DFT results

r2SCAN on HSE06 geometries run on quartz (SiO2) (#154), nearest-neighbor Zr_Si–S_O pair, charge +3, spin 1/2, about C1 symmetry, nucleus: Zr with 6 O at 1.88 to 2.63 Å, part of the defect, 3.82 Å from the atom with the most spin finished: ⁹¹Zr quadrupole coupling constant CQ = -56.3 MHz, N↑ − N↓ in the atom's Voronoi cell = 0.003 electrons
DD-PBE0 on HSE06 geometries run on monoclinic ZrO2 (P21/c), Ga on Zr's site next to a vacancy of O, charge +2, spin 1/2, on the O site with 3 Zr at a mean 2.09 Å, about C1 symmetry, nucleus: Zr with 7 O at 2.03 to 2.68 Å, 2.68 Å from the atom with the most spin finished: ⁹¹Zr quadrupole coupling constant CQ = -67.4 MHz, N↑ − N↓ in the atom's Voronoi cell = -0.005 electrons